| formula | symmetry | functional | result |
|---|---|---|---|
| NbTaNa$_2$O$_6$ | P4/mmm | r2SCAN | second-order elastic constant C$_{33}$ 462.4 GPa; second-order elastic constant C$_{44}$ 82.67 GPa; ν (Hill average) 0.262; longitudinal wave velocity of the polycrystalline aggregate 8.027 km/s; polycrystalline shear wave velocity 4.562 km/s; Θ$_D$ (elastic) 654.2 K |
| ZrSnS$_2$Se$_2$ | P3m1 | PBE+D3(BJ) | second-order elastic constant C$_{33}$ 37.57 GPa; second-order elastic constant C$_{44}$ 8.84 GPa; ν (Hill average) 0.247 |
| Sr2HfPbO6 | P4/mmm | PBEsol | second-order elastic constant C$_{33}$ 297.8 GPa; second-order elastic constant C$_{44}$ 61.80 GPa |
| Ga$_3$As$_2$Sb | I$\bar{4}$m2 | r2SCAN | second-order elastic constant C$_{33}$ 104.3 GPa; second-order elastic constant C$_{44}$ 48.38 GPa; ν (Hill average) 0.240; calculated Vickers hardness (empirical relation) 6.159 GPa; longitudinal wave velocity of the polycrystalline aggregate 4.710 km/s; polycrystalline shear wave velocity 2.753 km/s |
| K$_2$Ca$_2$AsBi | P4mm | PBE | second-order elastic constant C$_{33}$ 30.90 GPa; second-order elastic constant C$_{44}$ 6.10 GPa; ν (Hill average) 0.281; longitudinal wave velocity of the polycrystalline aggregate 3.122 km/s; polycrystalline shear wave velocity 1.724 km/s; Θ$_D$ (elastic) 170.4 K |
| Ga$_2$BSb$_3$ | P3m1 | PBEsol | second-order elastic constant C$_{33}$ 141.8 GPa; second-order elastic constant C$_{44}$ 34.09 GPa; ν (Hill average) 0.253; calculated Vickers hardness (empirical relation) 5.654 GPa; longitudinal wave velocity of the polycrystalline aggregate 4.438 km/s; polycrystalline shear wave velocity 2.553 km/s |
| Cu$_3$AgO$_2$ | R$\bar{3}$m | PBE+U+D3(BJ) | second-order elastic constant C$_{33}$ 140.0 GPa; second-order elastic constant C$_{44}$ 4.64 GPa; ν (Hill average) 0.454; longitudinal wave velocity of the polycrystalline aggregate 3.795 km/s; polycrystalline shear wave velocity 1.104 km/s; Θ$_D$ (elastic) 154.8 K |
| Cu$_2$BaSe$_2$ | I4/mmm | r2SCAN | second-order elastic constant C$_{33}$ 99.69 GPa; second-order elastic constant C$_{44}$ 13.27 GPa; ν (Hill average) 0.346; longitudinal wave velocity of the polycrystalline aggregate 3.725 km/s; polycrystalline shear wave velocity 1.806 km/s; Θ$_D$ (elastic) 216.5 K |